We ran r2SCAN on HSE06 geometries on substitutional titanium on the hafnium site adjacent to substitutional lutetium on the hafnium site (Ti<sub>Hf</sub>–Lu<sub>Hf</sub>) in monoclinic hafnium oxide in P2<sub>1</sub>/c (charge +2, spin 3/2, about C1 symmetry, nucleus: O with 2 Hf at 2.17 to 2.19 Å, 1 Ti at 2.21 Å and 2 O at 2.47 to 2.48 Å, 2.47 Å from the atom with the most spin) (remark: in a test radical the isotropic part was over 25% off the all-electron value) and found that its isotropic hyperfine parameter a for ¹⁷O is -27.4 MHz and its A<sub>dip</sub>(¹⁷O) (A∥ = A<sub>iso</sub> + 2A_dip) is -34.4 MHz. When an aluminum-site vacancy adjacent to substitutional nitrogen on the oxygen site (V<sub>Al</sub>–N<sub>O</sub>) in θ-alumina in C2/m (charge +3, spin 1/2, on the Al site with 4 O at a mean 1.77 Å and the O site with 3 Al at a mean 1.83 Å, about Cs symmetry, nucleus: O with 1 N at 1.34 Å and 3 Al at 2.15 to 2.17 Å, 1.34 Å from the atom with the most spin) is calculated with DD-PBE0 on HSE06 geometries, the isotropic hyperfine parameter a for ¹⁷O is -30.9 MHz, the A<sub>dip</sub>(¹⁷O) (A∥ = A<sub>iso</sub> + 2A_dip) is -26.2 MHz, the electric quadrupole interaction constant eQV_zz/h of O-17 is -15.2 MHz and the ∫(ρ↑ − ρ↓) dV over the atom's Voronoi cell is 0.122 electrons. We ran HSE06 on substitutional silver on the zirconium site (Ag<sub>Zr</sub>) in monoclinic zirconia in P2<sub>1</sub>/c (charge 0, spin 1/2, about C1 symmetry, nucleus: O with 2 Zr at 2.08 to 2.12 Å and 1 O at 2.36 Å, with the most spin) (remark: a lower, rearranged state exists) and found that its isotropic hyperfine parameter a for ¹⁷O is -44.3 MHz, its A<sub>dip</sub>(¹⁷O) (A∥ = A<sub>iso</sub> + 2A_dip) is -119 MHz, its electric quadrupole interaction constant eQV_zz/h of O-17 is -13.3 MHz, its η<sub>EFG</sub> is 0.26, its ∫(ρ↑ − ρ↓) dV over the atom's Voronoi cell is 0.787 electrons and its N<sub>s</sub>↑ − N<sub>s</sub>↓ in the atom's PAW sphere is 0.011 electrons.